When Mg<sub>2</sub>Pt<sub>3</sub>O<sub>8</sub> (R-3m, no. 166) (temperature: 300) is calculated with Boltzmann equation in PET-MAD, on a structure that the potential relaxed and DFT didn't, the mean phonon thermal conductivity κ<sub>ph</sub> at 300 K from the Peierls-Boltzmann equation with a learned interatomic potential is 18.10 W/m-K, the lattice thermal conductivity (LTC) along the highest-LTC direction, MLFF-based BTE, 300 K is 22.22 W/m-K, the phonon thermal conductivity κ<sub>ph</sub> in the direction where it is lowest, from the Boltzmann equation with an ML potential at 300 K is 9.86 W/m-K, the max/min LTC anisotropy at 300 K (MLIP-BTE) is 2.25, the directionally averaged lattice thermal conductivity κ<sub>L</sub> of the isotopically pure crystal at 300 K from the phonon BTE with an ML potential is 18.24 W/m-K and the average phonon broadening relative to mode frequency at 300 K from the BTE with a machine-learning force field is 1.66 %.
When CdAlSbTe (R3m, no. 160) (temperature: 300) is calculated with Boltzmann equation in PET-MAD, on a structure that the potential relaxed and DFT didn't, the mean phonon thermal conductivity κ<sub>ph</sub> at 300 K from the Peierls-Boltzmann equation with a learned interatomic potential is 8.05 W/m-K, the lattice thermal conductivity (LTC) along the highest-LTC direction, MLFF-based BTE, 300 K is 8.79 W/m-K, the phonon thermal conductivity κ<sub>ph</sub> in the direction where it is lowest, from the Boltzmann equation with an ML potential at 300 K is 6.59 W/m-K, the max/min LTC anisotropy at 300 K (MLIP-BTE) is 1.33, the directionally averaged lattice thermal conductivity κ<sub>L</sub> of the isotopically pure crystal at 300 K from the phonon BTE with an ML potential is 8.21 W/m-K and the average phonon broadening relative to mode frequency at 300 K from the BTE with a machine-learning force field is 0.91 %.
We ran Boltzmann equation in PET-MAD, on a structure that the potential relaxed and DFT didn't on K3NaLi2P18 (P1) (temperature: 300) and found that its mean phonon thermal conductivity κ<sub>ph</sub> at 300 K from the Peierls-Boltzmann equation with a learned interatomic potential is 0.31 W/m-K, its lattice thermal conductivity (LTC) along the highest-LTC direction, MLFF-based BTE, 300 K is 0.33 W/m-K, its phonon thermal conductivity κ<sub>ph</sub> in the direction where it is lowest, from the Boltzmann equation with an ML potential at 300 K is 0.28 W/m-K, its max/min LTC anisotropy at 300 K (MLIP-BTE) is 1.20, its directionally averaged lattice thermal conductivity κ<sub>L</sub> of the isotopically pure crystal at 300 K from the phonon BTE with an ML potential is 0.31 W/m-K and its average phonon broadening relative to mode frequency at 300 K from the BTE with a machine-learning force field is 6.91 %.
When CuTa<sub>2</sub>O<sub>6</sub> (copper(II) tantalate) (P2<sub>1</sub>/c, no. 14) (temperature: 300) is calculated with Boltzmann equation in PET-OMat, on a structure that the potential relaxed and DFT didn't, the mean phonon thermal conductivity κ<sub>ph</sub> at 300 K from the Peierls-Boltzmann equation with a learned interatomic potential is 3.48 W/m-K, the lattice thermal conductivity (LTC) along the highest-LTC direction, MLFF-based BTE, 300 K is 3.81 W/m-K, the phonon thermal conductivity κ<sub>ph</sub> in the direction where it is lowest, from the Boltzmann equation with an ML potential at 300 K is 2.89 W/m-K, the max/min LTC anisotropy at 300 K (MLIP-BTE) is 1.32, the directionally averaged lattice thermal conductivity κ<sub>L</sub> of the isotopically pure crystal at 300 K from the phonon BTE with an ML potential is 3.49 W/m-K and the average phonon broadening relative to mode frequency at 300 K from the BTE with a machine-learning force field is 3.79 %.
We ran Boltzmann equation in PET-MAD, on a structure that the potential relaxed and DFT didn't on CdIn<sub>2</sub>GeN<sub>4</sub> (Pmn2<sub>1</sub>, no. 31) (temperature: 300) and found that its mean phonon thermal conductivity κ<sub>ph</sub> at 300 K from the Peierls-Boltzmann equation with a learned interatomic potential is 28.87 W/m-K, its lattice thermal conductivity (LTC) along the highest-LTC direction, MLFF-based BTE, 300 K is 31.40 W/m-K, its phonon thermal conductivity κ<sub>ph</sub> in the direction where it is lowest, from the Boltzmann equation with an ML potential at 300 K is 25.20 W/m-K, its max/min LTC anisotropy at 300 K (MLIP-BTE) is 1.25, its directionally averaged lattice thermal conductivity κ<sub>L</sub> of the isotopically pure crystal at 300 K from the phonon BTE with an ML potential is 30.07 W/m-K and its average phonon broadening relative to mode frequency at 300 K from the BTE with a machine-learning force field is 0.55 %.
We ran Boltzmann equation in PET-MAD, on a structure that the potential relaxed and DFT didn't on ZnGeN<sub>2</sub> (zinc germanium nitride) (Pmc2<sub>1</sub>, no. 26) (temperature: 300, grain: 20) and found that its mean phonon thermal conductivity κ<sub>ph</sub> at 300 K from the Peierls-Boltzmann equation with a learned interatomic potential is 75.38 W/m-K, its lattice thermal conductivity (LTC) along the highest-LTC direction, MLFF-based BTE, 300 K is 83.11 W/m-K, its phonon thermal conductivity κ<sub>ph</sub> in the direction where it is lowest, from the Boltzmann equation with an ML potential at 300 K is 67.00 W/m-K, its max/min LTC anisotropy at 300 K (MLIP-BTE) is 1.24, its directionally averaged lattice thermal conductivity κ<sub>L</sub> of the isotopically pure crystal at 300 K from the phonon BTE with an ML potential is 84.52 W/m-K and its average phonon broadening relative to mode frequency at 300 K from the BTE with a machine-learning force field is 0.58 %.
When CuPt<sub>2</sub>BS<sub>4</sub> (P222<sub>1</sub>, no. 17) (temperature: 300) is calculated with Boltzmann equation in PET-MAD, on a structure that the potential relaxed and DFT didn't, the mean phonon thermal conductivity κ<sub>ph</sub> at 300 K from the Peierls-Boltzmann equation with a learned interatomic potential is 15.26 W/m-K, the lattice thermal conductivity (LTC) along the highest-LTC direction, MLFF-based BTE, 300 K is 18.16 W/m-K, the phonon thermal conductivity κ<sub>ph</sub> in the direction where it is lowest, from the Boltzmann equation with an ML potential at 300 K is 9.95 W/m-K, the max/min LTC anisotropy at 300 K (MLIP-BTE) is 1.83, the directionally averaged lattice thermal conductivity κ<sub>L</sub> of the isotopically pure crystal at 300 K from the phonon BTE with an ML potential is 15.48 W/m-K and the average phonon broadening relative to mode frequency at 300 K from the BTE with a machine-learning force field is 0.97 %.
We ran Boltzmann equation in PET-MAD, on a structure that the potential relaxed and DFT didn't on ZnBe4Te5 (R3m) (temperature: 300) and found that its mean phonon thermal conductivity κ<sub>ph</sub> at 300 K from the Peierls-Boltzmann equation with a learned interatomic potential is 28.69 W/m-K, its lattice thermal conductivity (LTC) along the highest-LTC direction, MLFF-based BTE, 300 K is 33.44 W/m-K, its phonon thermal conductivity κ<sub>ph</sub> in the direction where it is lowest, from the Boltzmann equation with an ML potential at 300 K is 19.19 W/m-K, its max/min LTC anisotropy at 300 K (MLIP-BTE) is 1.74, its directionally averaged lattice thermal conductivity κ<sub>L</sub> of the isotopically pure crystal at 300 K from the phonon BTE with an ML potential is 34.48 W/m-K and its average phonon broadening relative to mode frequency at 300 K from the BTE with a machine-learning force field is 0.51 %.
When LiCuO<sub>2</sub> (C2/m, no. 12) (temperature: 300) is calculated with Boltzmann equation in PET-MAD, on a structure that the potential relaxed and DFT didn't, the mean phonon thermal conductivity κ<sub>ph</sub> at 300 K from the Peierls-Boltzmann equation with a learned interatomic potential is 13.34 W/m-K, the lattice thermal conductivity (LTC) along the highest-LTC direction, MLFF-based BTE, 300 K is 29.52 W/m-K, the phonon thermal conductivity κ<sub>ph</sub> in the direction where it is lowest, from the Boltzmann equation with an ML potential at 300 K is 4.24 W/m-K, the max/min LTC anisotropy at 300 K (MLIP-BTE) is 6.97, the directionally averaged lattice thermal conductivity κ<sub>L</sub> of the isotopically pure crystal at 300 K from the phonon BTE with an ML potential is 13.46 W/m-K and the average phonon broadening relative to mode frequency at 300 K from the BTE with a machine-learning force field is 3.91 %.
When Y<sub>2</sub>O<sub>3</sub> (yttrium oxide) (P-3m1, no. 164) (temperature: 300, grain: 20) is calculated with Boltzmann equation in PET-MAD, on a structure that the potential relaxed and DFT didn't, the mean phonon thermal conductivity κ<sub>ph</sub> at 300 K from the Peierls-Boltzmann equation with a learned interatomic potential is 5.37 W/m-K, the lattice thermal conductivity (LTC) along the highest-LTC direction, MLFF-based BTE, 300 K is 5.41 W/m-K, the phonon thermal conductivity κ<sub>ph</sub> in the direction where it is lowest, from the Boltzmann equation with an ML potential at 300 K is 5.28 W/m-K, the max/min LTC anisotropy at 300 K (MLIP-BTE) is 1.03, the directionally averaged lattice thermal conductivity κ<sub>L</sub> of the isotopically pure crystal at 300 K from the phonon BTE with an ML potential is 5.38 W/m-K and the average phonon broadening relative to mode frequency at 300 K from the BTE with a machine-learning force field is 3.90 %. In experiments on Y2O3 (Ia-3), the thermal conductivity is 13.6 W/(m K) (single crystal).
We ran Boltzmann equation in PET-OMat, on a structure that the potential relaxed and DFT didn't on NiSnGe<sub>2</sub>O<sub>7</sub> (P1, no. 1) (temperature: 300) and found that its mean phonon thermal conductivity κ<sub>ph</sub> at 300 K from the Peierls-Boltzmann equation with a learned interatomic potential is 4.21 W/m-K, its lattice thermal conductivity (LTC) along the highest-LTC direction, MLFF-based BTE, 300 K is 4.95 W/m-K, its phonon thermal conductivity κ<sub>ph</sub> in the direction where it is lowest, from the Boltzmann equation with an ML potential at 300 K is 3.02 W/m-K, its max/min LTC anisotropy at 300 K (MLIP-BTE) is 1.64, its directionally averaged lattice thermal conductivity κ<sub>L</sub> of the isotopically pure crystal at 300 K from the phonon BTE with an ML potential is 4.24 W/m-K and its average phonon broadening relative to mode frequency at 300 K from the BTE with a machine-learning force field is 2.40 %.
When CsSrAsSe<sub>4</sub> (P2<sub>1</sub>2<sub>1</sub>2<sub>1</sub>, no. 19) (temperature: 300) is calculated with Boltzmann equation in PET-MAD, on a structure that the potential relaxed and DFT didn't, the mean phonon thermal conductivity κ<sub>ph</sub> at 300 K from the Peierls-Boltzmann equation with a learned interatomic potential is 0.35 W/m-K, the lattice thermal conductivity (LTC) along the highest-LTC direction, MLFF-based BTE, 300 K is 0.42 W/m-K, the phonon thermal conductivity κ<sub>ph</sub> in the direction where it is lowest, from the Boltzmann equation with an ML potential at 300 K is 0.24 W/m-K, the max/min LTC anisotropy at 300 K (MLIP-BTE) is 1.73, the directionally averaged lattice thermal conductivity κ<sub>L</sub> of the isotopically pure crystal at 300 K from the phonon BTE with an ML potential is 0.36 W/m-K and the average phonon broadening relative to mode frequency at 300 K from the BTE with a machine-learning force field is 4.93 %.
When ZnAl<sub>3</sub>ZrN<sub>5</sub> (R3m, no. 160) (temperature: 300) is calculated with Boltzmann equation in PET-MAD, on a structure that the potential relaxed and DFT didn't, the mean phonon thermal conductivity κ<sub>ph</sub> at 300 K from the Peierls-Boltzmann equation with a learned interatomic potential is 28.53 W/m-K, the lattice thermal conductivity (LTC) along the highest-LTC direction, MLFF-based BTE, 300 K is 37.42 W/m-K, the phonon thermal conductivity κ<sub>ph</sub> in the direction where it is lowest, from the Boltzmann equation with an ML potential at 300 K is 10.73 W/m-K, the max/min LTC anisotropy at 300 K (MLIP-BTE) is 3.49, the directionally averaged lattice thermal conductivity κ<sub>L</sub> of the isotopically pure crystal at 300 K from the phonon BTE with an ML potential is 29.18 W/m-K and the average phonon broadening relative to mode frequency at 300 K from the BTE with a machine-learning force field is 1.14 %.
We ran Boltzmann equation in PET-MAD, on a structure that the potential relaxed and DFT didn't on NaScSe<sub>2</sub> (R-3m, no. 166) (temperature: 300, grain: 20) and found that its mean phonon thermal conductivity κ<sub>ph</sub> at 300 K from the Peierls-Boltzmann equation with a learned interatomic potential is 5.11 W/m-K, its lattice thermal conductivity (LTC) along the highest-LTC direction, MLFF-based BTE, 300 K is 6.49 W/m-K, its phonon thermal conductivity κ<sub>ph</sub> in the direction where it is lowest, from the Boltzmann equation with an ML potential at 300 K is 2.35 W/m-K, its max/min LTC anisotropy at 300 K (MLIP-BTE) is 2.76, its directionally averaged lattice thermal conductivity κ<sub>L</sub> of the isotopically pure crystal at 300 K from the phonon BTE with an ML potential is 5.23 W/m-K and its average phonon broadening relative to mode frequency at 300 K from the BTE with a machine-learning force field is 1.80 %.
We ran Boltzmann equation in PET-OMat, on a structure that the potential relaxed and DFT didn't on ZnCr<sub>2</sub>O<sub>4</sub> (zinc chromite) (Fd-3m, no. 227) (temperature: 300) and found that its mean phonon thermal conductivity κ<sub>ph</sub> at 300 K from the Peierls-Boltzmann equation with a learned interatomic potential is 36.62 W/m-K, its lattice thermal conductivity (LTC) along the highest-LTC direction, MLFF-based BTE, 300 K is 36.62 W/m-K, its phonon thermal conductivity κ<sub>ph</sub> in the direction where it is lowest, from the Boltzmann equation with an ML potential at 300 K is 36.62 W/m-K, its max/min LTC anisotropy at 300 K (MLIP-BTE) is 1.00, its directionally averaged lattice thermal conductivity κ<sub>L</sub> of the isotopically pure crystal at 300 K from the phonon BTE with an ML potential is 37.99 W/m-K and its average phonon broadening relative to mode frequency at 300 K from the BTE with a machine-learning force field is 0.57 %.
We ran Boltzmann equation in PET-MAD, on a structure that the potential relaxed and DFT didn't on MgTe (P63/mmc) (temperature: 300) and found that its mean phonon thermal conductivity κ<sub>ph</sub> at 300 K from the Peierls-Boltzmann equation with a learned interatomic potential is 3.47 W/m-K, its lattice thermal conductivity (LTC) along the highest-LTC direction, MLFF-based BTE, 300 K is 4.24 W/m-K, its phonon thermal conductivity κ<sub>ph</sub> in the direction where it is lowest, from the Boltzmann equation with an ML potential at 300 K is 3.09 W/m-K, its max/min LTC anisotropy at 300 K (MLIP-BTE) is 1.38, its directionally averaged lattice thermal conductivity κ<sub>L</sub> of the isotopically pure crystal at 300 K from the phonon BTE with an ML potential is 3.53 W/m-K and its average phonon broadening relative to mode frequency at 300 K from the BTE with a machine-learning force field is 4.05 %.